First-principles data

At the PBEsol level, AgGaRuTi (I-4m2, No. 119) shows a resistivity times mean free path, ρλ (mean over directions) of 11.22 10⁻¹⁶ Ω m², a resistivity times mean free path, ρλ (in the basal plane) of 9.678 10⁻¹⁶ Ω m², a resistivity times mean free path, ρλ (along c) of 16.45 10⁻¹⁶ Ω m² and a Poisson's ratio (Hill average) of 0.409.